crystal & space group & case & functional & result & measured \\
\hline
InS (indium monosulfide) & R3m & 2D sheet, 2L & PBE+D3(BJ) & cleavage energy 0.31 J/m2 & - \\
beta-silicon nitride & - & - & PBE+D3(BJ) & theoretical band gap 4.28 eV & Si3N4 (c (cubic), Fd-3m): band gap = 4.8 eV \\